Calculated properties

We ran HSE06 on LaAlTeO6 in P-31c and found that its computed band gap is 5.63 eV. We ran r2SCAN+U on La8Cu7CrO24 in Pm-3m and found that its computed band gap is 0.00 eV.